With ωB97M-V//ωB97X-D3(BJ), we obtain for gaseous WF5(NiPr2) (name: (diisopropylamido)pentafluorotungsten) a N 2p character of the vertically ionized orbital of 52 %, a C 2p character of the vertically ionized orbital of 16 %, a W 5d character of the vertically ionized orbital of 14 %, a F 2p character of the vertically ionized orbital of 12 % and a root-mean-square (RMS) radius of the orbital from which the electron is removed in vertical ionization of 1.8 Å.
Calculations on gaseous SbMe2(NEtMe) (name: (ethylmethylamido)dimethylantimony) with ωB97M-V//ωB97X-D3(BJ) yield a N 2p character of the vertically ionized orbital of 70 %, a C 2p character of the vertically ionized orbital of 12 %, a H 1s character of the vertically ionized orbital of 11 % and a root-mean-square (RMS) radius of the orbital from which the electron is removed in vertical ionization of 1.7 Å.